We ran DFT-PBEsol on TiGeSi in C2/c and found that its density of states within about 0.2 eV of the Fermi level is 0.370 states/eV per atom.